Simulation summary

A (001) slab of Mo3Pd2 (I4/mmm) (slab: large) was studied in DFT-r2SCAN, where its r²SCAN adsorption energy of F equals -0.74 eV.
Within DFT-r2SCAN, a (100) slab of Tl2WO6 (P2/c) is found to have a specific surface energy of 0.73 J/m^2.
Cu2ZnSnSeS3 (P1) was studied in an optimally tuned hybrid (PBE-based, with a spin-orbit correction), where its theoretical smallest vertical gap minus fundamental gap at the optimally tuned hybrid level equals 0.00 eV.
Within DFT-PBEsol, LaAs2 (P21/c) is found to have a net magnetization of 0.00 μ_B/atom.
A (110) slab of HfPd7 (Fm-3m) was studied in DFT-r2SCAN, where its specific surface energy equals 1.82 J/m^2.
Within r2SCAN+rVV10, InP6N11 (C2/m) is found to have a theoretical density of 4.00 g/cm3, a formation energy with respect to competing phases of -59 meV per atom and a cohesive energy (E_coh) of 4.81 eV atom⁻¹.
Within DFT-PBEsol, a (0001) slab of CoNiGaGe2 (P3m1) (spin polarisation off) is found to have a specific surface energy of 1.06 J/m^2.
BeAu2O4 (P4/nmm) (bands: hse06, direction: fastest, kelvin: 300, field: 100, length: 50) was studied in ensemble Monte Carlo (on r2SCAN's valleys corrected by HSE06), where its longitudinal electron mobility (∥ E, Monte Carlo) equals 220 cm²/(V s).
CuAu-I ordered In0.5Ga0.5As was studied in the study of doping limits (r2SCAN+rVV10, against HSE06's band edges), where its VBM-referenced Fermi energy at the hole-doping limit equals -0.67 eV and its n-type doping limit below the CBM equals -0.77 eV.
A (1-10) slab of Cu2Mo4O13 (P-1) was studied in DFT-r2SCAN, where its specific surface energy equals 0.33 J/m^2.
CaLaCu3Si (Cmmm) was studied in DFT-r2SCAN, where its theoretical density equals 5.33 g/cm3, its formation energy with respect to competing phases equals 95 meV per atom, its cohesive energy (E_coh) equals 4.02 eV atom⁻¹ and its density of states at the Fermi level equals 0.53 per eV per atom.
Al2Se3 (Cc) (start: r²SCAN, carriers: holes) was studied in G0W0 from r2SCAN, with spin-orbit coupling where it matters, averaged at 300 K, where its average hole effective mass (G0W0) equals 1.51 m_0.
Within DFT-r2SCAN, the He_{i} defect in HfNiSb (F-43m) is found to have a change in total cell magnetisation on addition of one helium atom of 0.00 μ_B.
K2BeSiS4 (P2/c) was studied in DFT-r2SCAN, where its theoretical density equals 2.07 g/cm3, its formation energy with respect to competing phases equals 11 meV per atom and its cohesive energy (E_coh) equals 4.02 eV atom⁻¹.
LiMg3Mn3Ti7N14 (P1) was studied in DFT-r2SCAN, where its formation energy from the elements equals -1.38 eV atom⁻¹.
Cu2CdGeTe4 (I-42m) was studied in HSE06+D3, where its theoretical lowest direct bandgap equals 0.90 eV, its theoretical electronic band gap E_g with SOC included equals 0.58 eV, its theoretical density equals 6.24 g/cm3 and its formation energy with respect to competing phases equals -5 meV per atom. In experiments on it, the density is 6.05 g/cm³ (tetragonal).
NaLa12Sn2VO24 (P1) was studied in DFT-HSE06, where its theoretical energy gap equals 1.96 eV.
TlIn6Al8IrO24 (P2/m) was studied in r2SCANh, where its volume equals 10.8 Å³/atom.
Ti4Ru2RhBi2 (I4/mmm) was studied in DFT-r2SCAN, where its theoretical density equals 9.01 g/cm3, its formation energy with respect to competing phases equals 100 meV per atom, its cohesive energy (E_coh) equals 5.12 eV atom⁻¹ and its density of states at the Fermi level equals 0.44 per eV per atom.
A (001) slab of Rb17CuC18O18N18 (C2) was studied in DFT-r2SCAN (remark: may be polar), where its specific surface energy equals 0.38 J/m^2.
Cu3SnTa3O11 (R-3c) was studied in r2SCAN+U, where its theoretical density equals 8.06 g/cm3 and its formation energy with respect to competing phases equals 17 meV per atom.
Within a learned potential, on slabs that it relaxed and DFT didn't, BaSF (Cmce) is found to have a ⟨γ⟩_Wulff (MLIP-relaxed slabs, not DFT-relaxed) of 0.59 J/m^2, an area fraction of the dominant facet family in the Wulff shape (MLIP-relaxed slabs, no DFT relaxation) of 60 %, a flatness of the Wulff polyhedron based on surface slabs relaxed only with a machine-learned force field of 1.15, a Wulff shape elongation (MLIP-relaxed slabs, no DFT relaxation) of 1 and an ECS sphericity from MLFF-relaxed slabs without DFT relaxation of 0.93.
A (10-1) slab of ordered Sn0.75Ge1.25S3 (P21) was studied in DFT-r2SCAN, where its specific surface energy equals 0.04 J/m^2.
A (111) slab of YBi2Mn3O11 (Pn-3) was studied in DFT-r2SCAN, where its E_vac − E_F equals 6.27 eV.